Calculated properties

Q: What does LDA give for bromoform (CHBr3) in P63 (remark: doubtful)?
A: The direction-averaged hole mass mh (harmonic mean) is 1.908 m_0.

Task: estimate the vdW-DF result for LaNiRhSn2 in P4/nmm, no. 129 (remark: doubtful: it includes the strain energy of another functional's geometry).
Answer: formation energy from the elements -0.52 eV atom⁻¹